Simulation summary

## Ruddlesden–Popper Ti$_{2}$Sr$_{3}$O$_{7}$, H$_{\mathrm{O}}$ (site 2 of 3), 1 out of 14
MACE-MPA-0 (machine-learned potential) results
substitutional energy: 4.24 eV